According to r²SCAN+rVV10, the (001) face of CrPSe3S (C2/m) (top layer 2 Se, then Se) has an E_cleav of 18.1 meV/Å^2 and an average surface stress (f_xx + f_yy)/2 (positive in tension) of 0.1 N/m.

At the r2SCAN meta-GGA level, the (100) face of cubic Laves phase Co2Y (Fd-3m) (top layer half a plane of Y, then 2 Co) shows a magnetization integrated within the sphere around each topmost Y atom of 0.30 μB and a magnetization integrated within the sphere around each topmost Co atom of 1.63 μB.